Calculated properties

Formula & Case & Theory & Remark & Result \\
\hline
hydrogen-terminated diamond(100) (2×1), a single H on every dimer atom & etch step (*C)2(*CH)CH + O(g) → (*C)2(*CH)C• + OH(g) (O• taking H), 1.01 nm^2 surface supercell & r2SCAN+rVV10 & other bonds change too & zero-point contribution to the reaction energy with reactants and products both at infinite separation -0.11 eV \\
otherwise H-covered Si(001)-2×1 & reaction F* + H* → HF(g) (recombinative desorption) at facing atoms of two dimer rows (Si-F and Ge-H), 2.36 nm² cell & r2SCAN+rVV10 & a state with two lone dangling bonds may have a lower, spin-polarized form & ZPE correction to the reaction energy, to the separated products -0.02 eV \\